Within ωB97M-V/SMD//B3LYP-D4 with no outer waters, aqueous [Ca(HSO4)(H2O)7]⁺ (square antiprismatic, singlet, ligand bound by 1 sulfuryl O, protonated at sulfuryl O; ligand, in any protonation state: sulfate) is found to have a Ca charge in Knizia's intrinsic atomic orbital scheme of 1.75 e, an intrinsic atomic orbital charge on the hydrogen sulfate ligand of -0.98 e, an average intrinsic atomic orbital (IAO) charge per coordinated water molecule of 0.03 e and a most positive IAO partial charge among the hydrogen atoms of 0.431 e.